Calculated properties

| formula | space group | case | functional | remark | Fermi-contact hyperfine coupling a for silicon-29 [MHz] | A_dip(²⁹Si) (A∥ = A_iso + 2A_dip) [MHz] |
|---|---|---|---|---|---|---|
| alpha-quartz SiO₂ | P3₂21, no. 154 | native O interstitial, charge -1, spin 1/2, about C1 symmetry, nucleus: Si with 5 O at 1.65 to 1.82 Å, 1.82 Å from the atom with the most spin | DFT-HSE06 | the isotropic part lacks core polarization | 54.3 | -2.04 |
| β-Si3N4 | P63/m | P on Si's site next to a vacancy of N, charge -1, spin 1/2, on the N site with 3 Si at a mean 1.74 Å, about C1 symmetry, nucleus: Si with 4 N at 1.73 to 1.74 Å, 3.14 Å from the atom with the most spin | DD-PBE0 on HSE06 geometries | this charge is never the stable one; the isotropic part lacks core polarization | -34.8 | -1.87 |
| hafnon (HfSiO₄) | - | H interstitial defect, charge 0, spin 1/2, about C2 symmetry, nucleus: Si with 4 O at 1.63 to 1.64 Å, 1.91 Å from the atom with the most spin, mean of 2 alike | r2SCAN on HSE06 geometries | this charge is never the stable one; the isotropic part lacks core polarization | 25.5 | -1.47 |
| diamond cubic Si | - | lattice vacancy adjacent to a F interstitial defect, charge -1, spin 1, about C3v symmetry, nucleus: Si with 3 Si at 2.33 to 2.36 Å, with the most spin, mean of 3 alike | r2SCAN on HSE06 geometries | the isotropic part lacks core polarization | -238 | -18.9 |
| 4H-SiC | - | O substituting for C adjacent to an O interstitial defect, 4H polytype, charge +1, spin 1/2, on the hexagonal site of C, about Cs symmetry, nucleus: Si with 3 C at 1.87 to 1.89 Å, with the most spin | PBEsol on HSE06 geometries | this charge is never the stable one; the isotropic part lacks core polarization | -371 | -51.3 |
| ordered Hf₀.₅Zr₀.₅O₂ | Pc, no. 7 | Si substituting for Hf, polar orthorhombic phase, Hf and Zr in alternate (001) planes, charge +1, spin 1/2, about C1 symmetry, nucleus: Si with 4 O at 1.62 to 1.70 Å and 1 Zr at 2.94 Å, part of the defect, 3.3 Å from the atom with the most spin | DD-PBE0 on HSE06 geometries | the isotropic part lacks core polarization | 0.55 | -0.34 |
| sinoite (Si₂N₂O) | - | C substituting for N adjacent to a N vacancy defect, charge +3, spin 1/2, about C1 symmetry, nucleus: Si with 1 O at 1.61 Å, 2 N at 1.71 to 1.72 Å and 1 C at 1.81 Å, 1.81 Å from the atom with the most spin | DFT-HSE06 | the isotropic part lacks core polarization | 30.1 | -0.96 |
| zinc-blende Si₀.₅Ge₀.₅ | - | N substituting for Si, an ordered alloy, charge 0, spin 1/2, about Td symmetry, nucleus: Si with 4 Ge at 2.39 to 2.44 Å, 2.44 Å from the atom with the most spin, mean of 12 alike | PBEsol on HSE06 geometries | rough, as it's sensitive to the k-mesh; the isotropic part lacks core polarization | -5.67 | -0.76 |